Simulation summary

H solute at the 52.2° asymmetric (3 -4 0)/(2 -11 10) boundary, Σ75, in FCC Rh, lowest configuration found in the search, areal density 3.69 solute atoms/nm² by PBEsol (remark: not checked against measurements) => segregation energy from its most stable site in bulk Rh (negative if bound) (mean per solute atom) -0.34 eV
bare W(110), one impact of a neutral 35 eV Ar atom, incident along the normal, on a line that passes 0.87 Å from W at the top and 0.84 Å from W 2.1 Å below the top, slab at 0 K, depths below the host's highest atom, negative above it by r2SCAN molecular dynamics (remark: one trajectory, not a mean) => depth of the projectile (at 29 fs) -1.01 Å, depth of the projectile (at 36.6 fs) -0.98 Å, depth of the projectile (at 51.9 fs) -1.73 Å, depth of the projectile (at 65.2 fs) -2.77 Å, depth of the projectile (at 71.8 fs) -3.30 Å, depth of the projectile (at 84.8 fs) -4.36 Å
amorphous-phase InGaZnO4, O atom (bonded to 2 In, 1 Ga and 1 Zn; 2.95 Å from the defect) at an O vacancy holding one H (charge +1; as H on metal; the missing O was bonded to 1 In, 1 Ga and 1 Zn; nearest metals Ga at 1.7 Å, Zn at 2.1 Å, In at 2.3 Å, Zn at 2.8 Å and Zn at 3.0 Å) by LAK on r2SCAN geometries (remark: such values missed their lab check; a learned potential made the glass) => quadrupole coupling C_Q of ¹⁷O 3.22 MHz
(2×2)-O/Ru(0001) with 1/4 ML of O at hcp sites, RuO4 adsorbed, 1.01 nm² supercell, gas pressure 10 Pa by transition-state theory on optB88-vdW//r2SCAN+rVV10 (remark: not checked against measurements; a lower, reacted state exists) => log10 of the equilibrium fractional coverage by the intact molecule, ignoring reactions (250 °C) 0.0
c-Si, Re_i, charge 0, spin 1/2, about D2 symmetry, nucleus: Si with 4 Si at 2.36 Å, 6.08 Å from the atom with the most spin, mean of 8 alike by DD-PBE0 on HSE06 geometries (remark: sensitive to the k-mesh) => net spin on the atom (in its Voronoi cell) 0.006 electrons
amorphous SiO2 with 4.1 OH per nm², Si atom (in Cl2HSi; bonded to H and 2 Cl, and to O of the surface) of the adsorbed product of the step O-H* + SiHCl3 → O-SiHCl2* + HCl, coverage 0.69 per nm² by r2SCAN+rVV10 (remark: one small patch, and a learned potential made the glass; the surface is metastable, as it has a lower form; the product may have lower forms) => bond length Si-H 1.46 Å, shortest bond length Si-Cl 2.03 Å, longest bond length Si-Cl 2.06 Å, bond length Si-O (to the surface) 1.60 Å, height above the adsorbate-free surface's top heavy atom 0.6 Å
Fe monomer on Ni(111) by RPBE => distance to the nearest Ni atom (at its lowest site) 2.29 Å, height above the clean surface's outermost atom (at its lowest site) 1.75 Å, Bader charge (at its lowest site) 0.36 e, magnitude of its Hirshfeld spin moment (at its lowest site) 3.40 μB, energy in the hcp hollow less that in the fcc hollow -0.031 eV
NH2NH adsorbed on Mo(110) in the presence of 1.1 preadsorbed ethylbenzene molecules per nm², 1.75 nm² cell, PhEt: ethylbenzene by rev-vdW-DF2 => net Bader charge on the adsorbate -0.53 e, work function change on adsorption -0.34 eV, highest harmonic wavenumber of the adsorbate 3327 cm-1